Simulation summary

surface reaction CH₃OH* → CH₃* + OH* on Rh(211) precovered with 1.7 (Cp)/nm², 1.78 nm² cell by rev-vdW-DF2 (remark: this method missed its lab check on clean surfaces' barriers; the layer rearranges into a higher form than its reference, and a lower one may exist; the search may have missed a lower arrangement of the layer) => transition-state energy relative to the adsorbed reactant 1.61 eV, reverse E_a relative to isolated adsorbed products 2.54 eV, apparent activation barrier, referenced to the gas-phase reactant 0.91 eV
the reaction Ru(PhEt)(chd)* → Ru(PhEt)* + chd* on Ru(10-11), PhEt: ethylbenzene, chd: 1,3-cyclohexadiene by optB88-vdW//rev-vdW-DF2 (remark: the same calculation in rev-vdW-DF2 missed its lab check; an adsorbed state has a lower form, perhaps behind a barrier; only an estimate, as no saddle converged) => transition-state energy relative to the adsorbed reactant 2.54 eV